## surface reaction cyclo[C(CH3)(SiI3)CHCHCHCH]* → cyclo[C(CH3)(SiI2)CHCHCHCH]* + I* over the Si-terminated (210) facet of HfSi (axes b < c < a)
rev-vdW-DF2 results
remark: this method missed its lab check; the barrier may be too low, as DFT didn't follow the whole path; it probably has a faster way to split
ETS − E(gas-phase reactant): -2.49 eV

## interstitial Ni atom in a-SiOₓ (x = 1.5), Fermi level at mid-gap
r2SCAN meta-GGA results
remark: not checked against measurements; the glass is a bond-switching model
energetically favoured charge state: 0.00 e

## amorphous ternary oxide containing indium and zinc in a mole ratio of 1 to 2, O atom (bonded to 2 In and 2 Zn; 2.75 Å from the defect) at interstitial H (charge -1; as H on metal; nearest metals In at 1.9 Å, In at 2.0 Å, Zn at 2.8 Å, In at 2.9 Å and Zn at 3.1 Å)
HSE06 on r2SCAN geometries results
remark: such values missed their lab check; a learned potential made the glass; usually not the lowest form at this charge
¹⁷O quadrupolar coupling constant C_Q: -3.11 MHz

## HfZrO4 (HZO) (Pc, No. 7), O-site vacancy neighboring a substitutional La impurity at the Hf site, polar orthorhombic phase, Hf and Zr in alternate (001) planes, charge +2, spin 1/2, on the O site with 2 Hf and 1 Zr at a mean 2.11 Å, about C1 symmetry
PBEsol on HSE06 geometries results
remark: the defect's images may have set the spin's place
integrated spin density summed over all Hf sites: -0.02 electrons
integrated spin density summed over all La sites: 0.01 electrons
integrated spin density summed over all O sites: 1.02 electrons
integrated spin density summed over all Zr sites: -0.01 electrons

## reaction Ni(dmap)2(g) + 3 SiH2Cl2(g) → NiSi(s) + Hdmap(g) + CH3N(CH3)CH2C(CH3)O(g) + 2 SiHCl3(g) + 2 H2(g), Hdmap: 1-dimethylamino-2-propanol, dmap: 1-dimethylamino-2-propoxide
optB88-vdW//rev-vdW-DF2 results
remark: this method missed its lab check, putting depositions too far uphill
reaction energy from total electronic energies: -0.82 eV
ΔrG at 200 °C, pi = 1 bar for every gas: -2.49 eV
ΔrG at 300 °C, pi = 1 bar for every gas: -2.81 eV
ΔrG at 400 °C, pi = 1 bar for every gas: -3.12 eV

## MnCl2(10-14), reaction Mn* + 2 Cl* + iPrOH(g) → Mn vacancy + MnCl(OiPr)(g) + HCl(g) at a top Mn atom (originally bonded to 5 Cl), 1.58 nm² cell
HSE06-D3(BJ)//r2SCAN+rVV10 results
remark: r2SCAN+rVV10 missed its lab check on which materials etch
overall reaction energy, normalised to the number of atoms removed: 3.89 eV

## gaseous SiI(OMe)2, name: iododimethoxosilicon
binary-encounter-Bethe (BEB) theory on G0W0 levels//ωB97X-D3(BJ) results
remark: not checked against measurements
σ_ion (total, electron impact, 70 eV): 17.8 Å²
σ_ion (total, electron impact, 100 eV): 17.1 Å²
σ_ion (total, electron impact, 200 eV): 13.4 Å²
σ_ion (total, electron impact, 500 eV): 7.78 Å²
σ_ion (total, electron impact, 1000 eV): 4.70 Å²

## gaseous Si(NEtMe)(OMe)2, name: (ethylmethylamido)dimethoxosilicon
G0W0@ωB97X-D3(BJ)//ωB97X-D3(BJ) results
remark: not checked against measurements
binding energy of occupied level 7, counted from the highest, with levels of like energy grouped: 11.9 eV
binding energy of occupied level 8, counted from the highest, with levels of like energy grouped: 12.1 eV
binding energy of occupied level 9, counted from the highest, with levels of like energy grouped: 12.5 eV
binding energy of occupied level 10, counted from the highest, with levels of like energy grouped: 12.8 eV
binding energy of occupied level 11, counted from the highest, with levels of like energy grouped: 13.2 eV
binding energy of occupied level 12, counted from the highest, with levels of like energy grouped: 14.0 eV

## Ni3Al (Pm-3m), L12 structure, in shear on (111) along [-1-12], other stresses relaxed
r2SCAN meta-GGA results
remark: past the first instability in PBEsol
shear force per unit deformed area at 17.5% shear strain: 15.9 GPa
shear force per unit deformed area at 21% shear strain: 17.9 GPa
shear force per unit deformed area at 24.5% shear strain: 18.9 GPa
shear force per unit deformed area at 28% shear strain: 19.2 GPa
shear force per unit deformed area at 31.5% shear strain: 18.7 GPa

## polar orthorhombic (Pca21) HfO2 with Ca on 6.25% of the cation sites and compensating vacancies on 3.12% of the O sites, (111) film at 0% biaxial strain, one quasi-random Hf30Ca2O62 cell, uniform polarization reversal with the polar and spacer layers swapping roles
HSE06 on r2SCAN+rVV10 geometries results
remark: not checked against measurements
ferroelectric switching barrier: 64.9 meV per formula unit

## amorphous phase of TiSi2O6, one N2 molecule, at one cell's lowest site, centred 2.55 Å from the nearest atom of the undisturbed glass, closest contact N to Ti 2.40 Å
rev-vdW-DF2 on r2SCAN+rVV10 geometries results
remark: not checked against measurements; a learned potential made the glass
E_sol (vs. free gas, < 0 if bound): -0.09 eV

## sandwich of non-crystalline Al2O3 between molybdenum (110) slabs enriched in oxygen by 6.2 atoms per nm², Mo atom (bonded to 10 Mo at 2.58 to 3.23 Å and 1 Ti at 3.02 Å; bonded to the added Ti; in the electrode's outer plane) at Ti on Al's site (2.3 Å into the amorphous Al2O3 from the electrode's outer plane) in a stack
r2SCAN ΔSCF results
remark: atoms' shifts narrowly missed their lab check; one small model of the interface; the stack has a lower, rebuilt form; includes a wider rearrangement of the stack; atoms move off their sites
Mo 3d5/2 XPS peak position in binding energy (EF = 0, calibrated to one measured peak): 227.91 eV
Mo 3d XPS chemical shift from the mean line of the electrode interior in the defect-free stack: -0.16 eV

## OH/RuAl(110), Al/Ru-terminated surface, 1.01 nm² cell
optB88-vdW//rev-vdW-DF2 results
remark: not checked against measurements
average formation energy per adsorbate at a coverage of 1.0 nm⁻², relative to gas-phase H2O and H2: -0.87 eV
average formation energy per adsorbate at a coverage of 3.9 nm⁻², relative to gas-phase H2O and H2: -0.88 eV
average formation energy per adsorbate at a coverage of 5.9 nm⁻², relative to gas-phase H2O and H2: -0.87 eV
average formation energy per adsorbate at a coverage of 7.9 nm⁻², relative to gas-phase H2O and H2: -0.81 eV
average formation energy per adsorbate at a coverage of 9.9 nm⁻², relative to gas-phase H2O and H2: -0.78 eV

## β-Si3N4(0001) with 6.0 NH2 and 6.0 NH per nm², band of the symmetric N-H stretch of NH2 bonded to Si (one mode per cell) at the reacting site after the step N-H* + HfCl4 → N-HfCl3* + HCl, 1.5 nm² cell
DFT (PBEsol) results
remark: not checked against measurements; the product may have lower forms
IIR per cell (E ⊥ surface): 5.5 km/mol

## Ag diffusion in the Rh bulk
r2SCAN meta-GGA results
remark: this method missed its lab check
activation enthalpy of diffusion, including any defect formation enthalpy: 3.46 eV

## C (carbon) (Fd-3m, No. 227), substitutional Sn atom neighboring a substitutional Al atom, in its lowest form at each charge
r2SCAN meta-GGA results
relaxation volume ΔV_rel of the 0 charge state: 24.3 Å^3
minimum dE_f/dε over defect orientations for biaxial tensile strain in the (001) plane, charge state 0: -1274 meV/%
maximum dE_f/dε over defect orientations for biaxial tensile strain in the (001) plane, charge state 0: -1116 meV/%
lowest slope of formation energy vs. tensile strain among defect orientations, uniaxial stress along [110], charge 0: -655 meV/%
strain derivative of the defect formation energy for uniaxial stress along [110] (tensile strain positive), charge state 0, maximum over defect orientations: -447 meV/%